| formula | symmetry | case | theory | remark | result |
|---|---|---|---|---|---|
| OH-terminated m-HfO₂(1̄11) (terminal OH: 2.3 nm⁻², bridging OH: 2.3 nm⁻²) | - | N atom (in C16H41HfN4; bonded to H, 2 C and Hf) of reacted Hf(NEt2)4 (turned into C16H41HfN4 (with H from the slab, on O)), coverage 0.57 per nm² | r2SCAN on r2SCAN+rVV10 geometries | other products may be lower | Bader atomic charge q(N) in the electronic ground state -1.18 e; N Bader charge (core-hole state, incl. hole charge) -1.20 e; Bader electrons gained by the adsorbate upon core-hole creation (overestimates the charge transfer) 0.10 |
| pristine Ta(110) | - | Ga atom (in CH3Ga; bonded to C, and to 3 Ta of the surface) of reacted GaMe3 (split into CH3Ga (on Ta) and 2 × CH3 (on Ta)), coverage 0.81 per nm² | RPBE ΔSCF on r2SCAN+rVV10 geometries | not checked against measurements; other products may be lower | work-function-corrected Ga 2p3/2 core-level shift relative to Ga bonded to 3 C in gaseous GaMe3 (adsorbate-free surface Φ added) -2.33 eV |
| the reaction BHOC(CH3)(CHC(CH3)(O))* → acac* + BH* on Rh(100) | - | acac: acetylacetonate | rev-vdW-DF2 | a lower path, on which other bonds change too, may exist; the barrier may be far too high, as the path may not begin at the reactant's lowest pose; further bonds break past the saddle | r(B···O) of the scissile bond in the transition structure 2.03 Å; absolute value of the transition-state imaginary frequency, frozen slab 262 cm^-1; Bader charge on the adsorbate in the transition state (net) -0.35 e; ZPE(TS) − ZPE(reactant state) -0.03 eV |
| Y- and Ta-codoped o-HfO₂ (Pca2₁), Y at 6.25% and Ta at 6.25% of the cation sublattice | - | clamped to the polar phase's (001) plane at -2% biaxial strain, in its own lowest orientation, one quasi-random Hf28Y2Ta2O64 cell | r2SCAN+rVV10 | not checked against measurements | relative energy with respect to the ferroelectric Pca2_1 film -23.7 meV per formula unit |
| InGaZnO₄ | #10 | W_In–Zn_Ga center, Ga and Zn ordered in rows, charge +1, spin 1/2, on the In site with 6 O at a mean 2.19 Å, about C1 symmetry, nucleus: W with 6 O at 1.87 to 2.07 Å, part of the defect and with the most spin | PBEsol on HSE06 geometries | transition-metal guests' couplings missed their lab check; the orbital term is left out, and may be large; the isotropic part lacks core polarization | axial part b of the tungsten-183 hyperfine interaction (A∥ = a_iso + 2b) -30.0 MHz |
| amorphous In-Ga-Zn oxide (In:Ga:Zn = 4:2:3) | - | In atom (with a share of the trapped electrons; neighbours O at 2.15, 2.17, 2.18, 2.22 and 2.38 Å; nearest metal In at 3.16 Å; 1.99 Å from the defect) at an O vacancy holding one H (charge -1; as H on metal; the missing O was bonded to 3 In and 1 Zn; nearest metals In at 2.0 Å, In at 2.0 Å, Zn at 2.3 Å, In at 2.7 Å and Zn at 3.2 Å) | LAK ΔSCF on r2SCAN geometries | not checked against measurements; a learned potential made the glass; it may ionize in a larger cell; metals trap two of the electrons, and in HSE06 such forms are almost never as stable as charge +1; without the cell's charged background, about 0.2 eV higher per unit of positive charge | In 3d core-level shift (CLS) from the mean In binding energy in the pristine film -0.94 eV |
| TiB₂ | #191 | cleavage along the (112̄0) plane, AlB2-type structure, cut between atomic planes 1.51 Å apart, with Ti and B outermost on both sides | r²SCAN | - | rigid-body separation energy E_sep at a crack opening of 1.05 Å 5.781 J/m²; rigid-body separation energy E_sep at a crack opening of 1.4 Å 6.966 J/m²; rigid-body separation energy E_sep at a crack opening of 1.9 Å 7.731 J/m²; rigid-body separation energy E_sep at a crack opening of 2.6 Å 8.219 J/m²; rigid-body separation energy E_sep at a crack opening of 3.6 Å 8.457 J/m²; unrelaxed cleavage energy at full separation 8.523 J/m² |
| bulk AlSb (F-43m) in which 1.56% of the aluminum sites are occupied by cadmium (impurity density 2.7×10²⁰ cm⁻³) | - | periodic array of neutral dopants, at the undoped r2SCAN+rVV10 lattice, no spin-orbit coupling | LAK on r2SCAN geometries | not checked against measurements | free-hole-to-acceptor ratio p/NA 1 |
| polar orthorhombic (Pca21) Hf₀.₅Zr₀.₅O₂ | - | clamped to the polar phase's (011) plane at +3% biaxial strain, in its own lowest orientation, one quasi-random Hf16Zr16O64 cell | r²SCAN | not checked against measurements | shortest pseudocubic lattice parameter 5.067 Å; intermediate pseudocubic lattice parameter 5.114 Å; max(apc, bpc, cpc) 5.425 Å |
| PH₃ adsorbed on Cu(100) with 0.5 ML Cl in fourfold hollow sites, c(2×2) | - | coverage 0.99 per nm², intact | r2SCAN+rVV10 | not checked against measurements | adsorption energy E_ads (negative = exothermic) -0.17 eV |
| zinc-blende GaAs | F-43m | Bi on Ga's site, net spin 1 μB at charge +1 and 0 μB at charge 0 | HSE06 + one-dimensional multiphonon theory | other routes probably dominate; such values missed their lab check badly, and real capture can be far faster | direct NMP electron capture cross section, 300 K, charge state +1 1.5e-19 cm²; direct NMP electron capture cross section, 150 K, charge state +1 2.2e-21 cm²; direct NMP electron capture cross section, 450 K, charge state +1 2.4e-18 cm²; nonradiative electron capture coefficient at 300 K, direct multiphonon emission, for a center initially in charge state +1 7.1e-12 cm³/s; thermal activation energy of σn near 300 K, electron capture at q = +1 0.18 eV |
| In-Ga-O in the amorphous phase (In:Ga at. ratio 1:5) | - | Ga atom (bonded to 4 O; to 5 O without the defect; 2.26 Å from the defect) at an O vacancy holding two H (charge +2; as one H on metal and a hydroxyl; the missing O was bonded to 3 Ga; nearest metals Ga at 1.9 Å, Ga at 2.2 Å, Ga at 2.3 Å, In at 3.5 Å and Ga at 3.7 Å) | r²SCAN | such values missed their lab check; a learned potential made the glass; the sign means little, as η is near 1 | nuclear quadrupole coupling constant C_Q of ⁷¹Ga 18.6 MHz; asymmetry parameter η of the electric field gradient tensor 0.98 |
| a-In–Ga–Zn–O with cation ratio In:Ga:Zn = 3:2:1 | - | In atom (bonded to 6 O and 1 H; to 6 O without the defect; 2.32 Å from the defect) at interstitial H (charge -1; as H on metal; nearest metals Ga at 1.5 Å, In at 2.3 Å, Ga at 3.4 Å, Ga at 3.7 Å and Zn at 3.8 Å) | r²SCAN | not checked against measurements; a learned potential made the glass; usually not the lowest form at this charge; includes a lasting rearrangement of the glass; without the cell's charged background, about 0.2 eV higher per unit of positive charge; with the core hole its sign may differ | initial-state In 1s core-level binding energy shift relative to the In average in the defect-free film -0.08 eV; initial-state In 1s core-level shift (CLS) from the same atom's binding energy in the pristine structure 0.08 eV |
| MgO | Fm-3m | N on O's site next to N on O's site, charge -1, spin 1/2, about D2h symmetry, nucleus: O with 6 Mg at 2.05 to 2.16 Å, 3.02 Å from the atom with the most spin, mean of 4 alike | PBEsol on HSE06 geometries | - | ¹⁷O A_iso 2.42 MHz; ¹⁷O dipolar hyperfine coupling T (A∥ = a_iso + 2T) -0.41 MHz; ¹⁷O nuclear quadrupole coupling e²Qq/h 0.57 MHz; spin density integrated over the atom's Voronoi cell 0.000 electrons |
| Sb₂Te₃ | - | Te recoil, tetradymite structure, bonded to 3 Sb, 140-atom cell at 0 K, at r2SCAN+rVV10's lattice, kicked along [-1 0.34 0.66 -0.45], 100° from pointing at a bonded neighbour, on a line that passes 1.7 Å from the Te atom 3.5 Å ahead | r2SCAN molecular dynamics | not checked against measurements; the damage lies in a narrow window, as a stronger kick left none; from the kinematics of one head-on collision with a free atom | lowest H ion impact energy that can deliver the threshold recoil for any residual damage 527 eV; lowest He ion impact energy that can deliver the threshold recoil for any residual damage 139 eV; lowest B ion impact energy that can deliver the threshold recoil for any residual damage 56.9 eV; lowest F ion impact energy that can deliver the threshold recoil for any residual damage 36.3 eV; lowest Ar ion impact energy that can deliver the threshold recoil for any residual damage 22.6 eV; lowest As ion impact energy that can deliver the threshold recoil for any residual damage 17.6 eV |
| gaseous Mg(OH)(Me-amd) | - | name: (N,N'-dimethylacetamidinato)(hydroxo)magnesium | binary-encounter-Bethe (BEB) theory on G0W0 levels//ωB97X-D3(BJ) | not checked against measurements | total ionization cross section at an incident electron energy of 10 eV 0.345 Å²; total ionization cross section at an incident electron energy of 12 eV 1.27 Å²; total ionization cross section at an incident electron energy of 15 eV 3.24 Å²; total ionization cross section at an incident electron energy of 20 eV 7.63 Å²; total ionization cross section at an incident electron energy of 30 eV 13.9 Å²; total ionization cross section at an incident electron energy of 50 eV 19.2 Å² |